Computed values

aqueous conversion of [In(C2H7NO)(H2O)4]³⁺ (octahedral, singlet, ligand bound by 1 alcohol OH and 1 amine N, protonated at coordinated alcohol O) to [In(C2H7NO)(H2O)5]³⁺ (octahedral, singlet, ligand bound by 1 amine N, protonated at alcohol O), balanced by liquid water; ligand, in any protonation state: ethanolamine by r2SCAN-D4/SMD//B3LYP-D4 with no outer waters (remark: not checked against measurements) -> standard Gibbs energy change at 25 °C 8.9 kJ/mol